DFT results

Task: estimate the r2SCAN ΔSCF on r2SCAN+rVV10 geometries result for a surface Ru atom (bonded to H and 9 Ru; level with the adsorbate-free surface's top heavy atom; one of 2 alike) beside reacted HexSH (split into C6H13S (on Ru) and H (on Ru)) on bare Ru(0001) slab (adsorption density 0.99 nm⁻²) (remark: its lab check passed, but had no case like this; other products may be lower).
Answer: Ru 3d5/2 core-level binding energy (CLBE, Fermi-level reference, aligned to one measured peak) 279.65 eV, ΔBE(Ru 3d5/2) vs. the substrate peak -0.34 eV, initial-state term of ΔE_B(Ru 3d5/2) relative to the substrate line -0.27 eV and screening component of the substrate-referenced ruthenium 3d5/2 binding-energy shift -0.07 eV